Simulation summary

| Crystal | Symmetry | Case | Method | Remark | Result |
|---|---|---|---|---|---|
| 4H-SiC | - | defect pair of a substitutional Mg impurity at the Si site and the C self-interstitial, Si site with quasi-cubic stacking, spin magnetic moments of 0 μB in the +2 charge state and 1 μB in the +1 charge state, with the +2 state in a metastable atomic configuration | HISS | it has rearranged away from the named sites; the same atoms are lower as another defect; such barriers missed their lab check, and real ones can be far lower | classical capture barrier from the configuration-coordinate curves (hole capture at charge +1) 0.00 eV; Marcus capture barrier (hole capture at charge +1) 0.00 eV |
| wurtzite GaN | - | defect pair of a substitutional Fe impurity at the Ga site and a substitutional Ge impurity at the Ga site, spin state with total moment 5 μB for defect charge +1 and 4 μB for defect charge 0 | HSE06 | such barriers missed their lab check, and real ones can be far lower | classical capture barrier from the configuration-coordinate curves (electron capture at charge +1) 0.12 eV; Marcus capture barrier (electron capture at charge +1) 0.11 eV; classical capture barrier from the configuration-coordinate curves (hole capture at charge 0) 1.25 eV; Marcus capture barrier (hole capture at charge 0) 1.27 eV |
| α-quartz SiO2 | P3221, No. 154 | defect pair of a substitutional Hf impurity at the Si site and a Na interstitial, spin state with total moment 1 μB for defect charge 0 and 0 μB for defect charge -1 | r²SCAN | one charge is never the lowest (negative U); one vibration describes it poorly; from an extrapolated curve; such barriers missed their lab check, and real ones can be far lower | classical capture barrier from the configuration-coordinate curves (electron capture at charge 0) 0.94 eV; Marcus capture barrier (electron capture at charge 0) 0.13 eV; Marcus capture barrier (hole capture at charge -1) 0.44 eV |
| diamond cubic Si | Fd-3m | Ge on Si's site next to interstitial C, net spin 1 μB at charge +1 and 0 μB at charge 0 | HSE06 | such barriers missed their lab check, and real ones can be far lower | classical capture barrier from the configuration-coordinate curves (electron capture at charge +1) 1.25 eV; Marcus capture barrier (electron capture at charge +1) 1.20 eV; classical capture barrier from the configuration-coordinate curves (hole capture at charge 0) 0.14 eV; Marcus capture barrier (hole capture at charge 0) 0.11 eV |
| bixbyite In2O3 | Ia-3, No. 206 | defect pair of a vacant In site and a vacant O site, In site with O coordination number 6 and average bond distance 2.19 Å, supercell moment 2 μB for charge +3, 1 μB for charge +2 | DD-r2SCAN | the same atoms are lower as another defect; such barriers missed their lab check, and real ones can be far lower | classical capture barrier from the configuration-coordinate curves (electron capture at charge +3) 0.47 eV; Marcus capture barrier (electron capture at charge +3) 0.51 eV |
| zinc blende SiGe | - | substitutional Cu impurity at the Si site, chemically ordered alloy, total spin moment of 1 μ_B in the -2 charge state and 0 μ_B in the -3 charge state | HISS | from an extrapolated curve; such barriers missed their lab check, and real ones can be far lower | classical capture barrier from the configuration-coordinate curves (hole capture at charge -3) 2.14 eV |
| InGaZnO4 | P2/m | Li on Zn's site next to Li on Zn's site, with its cations ordered, net spin 1 μB at charge -1 and 0 μB at charge -2 | HISS | the pair isn't bound at some charges; the carrier changes its orbital on the way; such barriers missed their lab check, and real ones can be far lower | classical capture barrier from the configuration-coordinate curves (electron capture at charge -1) 0.04 eV; Marcus capture barrier (electron capture at charge -1) 0.03 eV; Marcus capture barrier (hole capture at charge -2) 0.00 eV |
| zinc blende GaP | F-43m, No. 216 | substitutional Ag impurity at the Ga site, spin state with total moment 2 μB for defect charge 0 and 1 μB for defect charge -1 | HISS | the spin is unsure; from an extrapolated curve; such barriers missed their lab check, and real ones can be far lower | classical capture barrier from the configuration-coordinate curves (hole capture at charge -1) 0.32 eV |
| m-HfO2 | - | defect pair of a substitutional Ba impurity at the Hf site and a substitutional F impurity at the O site, O site with Hf coordination number 3 and average bond distance 2.08 Å, supercell moment 1 μB for charge 0, 0 μB for charge -1 | r²SCAN | one charge is never the lowest (negative U); the host also self-traps holes; from an extrapolated curve; such barriers missed their lab check, and real ones can be far lower | classical capture barrier from the configuration-coordinate curves (hole capture at charge -1) 0.01 eV; Marcus capture barrier (hole capture at charge -1) 0.05 eV |
| beta-Ga2O3 | C2/m, No. 12 | substitutional Rh impurity at the Ga site, Ga site with O coordination number 6 and average bond distance 2.00 Å, supercell moment 2 μB for charge +2, 1 μB for charge +1 | r²SCAN | one charge would lose its carrier to a band; the host also self-traps holes; such barriers missed their lab check, and real ones can be far lower | classical capture barrier from the configuration-coordinate curves (hole capture at charge +1) 0.18 eV; Marcus capture barrier (hole capture at charge +1) 0.18 eV |
| zinc blende AlAs | - | substitutional Ti impurity at the Al site, spin state with total moment 0 μB for defect charge +1 and 1 μB for defect charge 0 | HSE06 | such barriers missed their lab check, and real ones can be far lower | classical capture barrier from the configuration-coordinate curves (electron capture at charge +1) 2.48 eV; Marcus capture barrier (electron capture at charge +1) 2.16 eV; classical capture barrier from the configuration-coordinate curves (hole capture at charge 0) 0.32 eV; Marcus capture barrier (hole capture at charge 0) 0.30 eV |
| B4 ZnO | - | substitutional Au impurity at the Zn site, spin state with total moment 1 μB for defect charge 0 and 0 μB for defect charge -1 | HSE06 | from an extrapolated curve; such barriers missed their lab check, and real ones can be far lower | classical capture barrier from the configuration-coordinate curves (hole capture at charge -1) 0.31 eV |
| MgO | Fm-3m, No. 225 | substitutional Hg impurity at the Mg site, spin state with total moment 2 μB for defect charge +2 and 1 μB for defect charge +1 | HISS | such barriers missed their lab check, and real ones can be far lower | classical capture barrier from the configuration-coordinate curves (hole capture at charge +1) 0.01 eV; Marcus capture barrier (hole capture at charge +1) 0.01 eV |
| alpha-Al2O3 | - | defect pair of a substitutional Zn impurity at the Al site and a H interstitial, spin state with total moment 1 μB for defect charge -1 and 0 μB for defect charge -2 | HISS | one charge is never the lowest (negative U); the pair isn't bound at some charges; such barriers missed their lab check, and real ones can be far lower | classical capture barrier from the configuration-coordinate curves (electron capture at charge -1) 0.20 eV; Marcus capture barrier (electron capture at charge -1) 0.18 eV; Marcus capture barrier (hole capture at charge -2) 1.47 eV |
| β-Si3N4 | P63/m | Ti on Si's site next to interstitial H, net spin 0 μB at charge -1 and 1 μB at charge -2 | HSE06 | such barriers missed their lab check, and real ones can be far lower | classical capture barrier from the configuration-coordinate curves (electron capture at charge -1) 0.07 eV; Marcus capture barrier (electron capture at charge -1) 0.06 eV |
| rutile TiO2 | P42/mnm, No. 136 | substitutional Fe impurity at the Ti site, spin state with total moment 4 μB for defect charge 0 and 5 μB for defect charge -1 | DD-r2SCAN | depends on the cell's size; the host also self-traps holes; from an extrapolated curve; such barriers missed their lab check, and real ones can be far lower | classical capture barrier from the configuration-coordinate curves (hole capture at charge -1) 0.03 eV; Marcus capture barrier (hole capture at charge -1) 0.04 eV |
| c-BN | - | substitutional Fe impurity at the B site, μ_tot(q = +1) = 4 μB, μ_tot(q = 0) = 5 μB, q = +1 in a metastable atomic configuration | HSE06 | a lower electronic state was found; from an extrapolated curve; such barriers missed their lab check, and real ones can be far lower | classical capture barrier from the configuration-coordinate curves (hole capture at charge 0) 0.00 eV |
| Si2N2O | Cmc21 | B on Si's site, net spin 2 μB at charge +1 and 1 μB at charge 0 | HSE06 | the carrier changes its orbital on the way; such barriers missed their lab check, and real ones can be far lower | classical capture barrier from the configuration-coordinate curves (hole capture at charge 0) 0.12 eV |
| zinc blende GaAs | - | defect pair of a substitutional C impurity at the As site and a vacant As site, spin state with total moment 0 μB for defect charge +2 and 1 μB for defect charge +1 | r²SCAN | one charge is never the lowest (negative U); such barriers missed their lab check, and real ones can be far lower | classical capture barrier from the configuration-coordinate curves (hole capture at charge +1) 0.04 eV; Marcus capture barrier (hole capture at charge +1) 0.03 eV |
| monoclinic ZrO2 | P21/c | Tc on Zr's site, net spin 2 μB at charge -1 and 1 μB at charge -2 | r²SCAN | the spin is unsure; such barriers missed their lab check, and real ones can be far lower | classical capture barrier from the configuration-coordinate curves (electron capture at charge -1) 0.08 eV; Marcus capture barrier (electron capture at charge -1) 0.08 eV |
| cubic Y2O3 | Ia-3 | Sn on Y's site, on the Y site with 6 O neighbours at a mean 2.28 Å, net spin 1 μB at charge 0 and 0 μB at charge -1 | HISS | one charge is never the lowest (negative U); the host also self-traps holes; such barriers missed their lab check, and real ones can be far lower | classical capture barrier from the configuration-coordinate curves (hole capture at charge -1) 1.54 eV; Marcus capture barrier (hole capture at charge -1) 1.17 eV |
| cubic diamond (C) | - | substitutional Ti dopant, spin state with total moment 1 μB for defect charge +1 and 0 μB for defect charge 0 | HISS | such barriers missed their lab check, and real ones can be far lower | classical capture barrier from the configuration-coordinate curves (hole capture at charge 0) 0.00 eV; Marcus capture barrier (hole capture at charge 0) 0.00 eV |
| ZnTe | F-43m, No. 216 | substitutional Sb impurity at the Zn site, spin state with total moment 1 μB for defect charge +2 and 0 μB for defect charge +1 | DD-r2SCAN | such barriers missed their lab check, and real ones can be far lower | classical capture barrier from the configuration-coordinate curves (hole capture at charge +1) 0.00 eV; Marcus capture barrier (hole capture at charge +1) 0.00 eV |
| HfZrO4 | Pc, No. 7 | substitutional Cr impurity at the Hf site, spin state with total moment 2 μB for defect charge 0 and 3 μB for defect charge -1 | DD-r2SCAN | such barriers missed their lab check, and real ones can be far lower | classical capture barrier from the configuration-coordinate curves (electron capture at charge 0) 1.73 eV; Marcus capture barrier (electron capture at charge 0) 2.05 eV |
| wurtzite AlN | P63mc, No. 186 | defect pair of a substitutional O impurity at the N site and a H interstitial, spin state with total moment 1 μB for defect charge +1 and 0 μB for defect charge 0 | HISS | one charge is never the lowest (negative U); such barriers missed their lab check, and real ones can be far lower | classical capture barrier from the configuration-coordinate curves (electron capture at charge +1) 1.29 eV; Marcus capture barrier (electron capture at charge +1) 1.58 eV; classical capture barrier from the configuration-coordinate curves (hole capture at charge 0) 0.06 eV; Marcus capture barrier (hole capture at charge 0) 0.01 eV |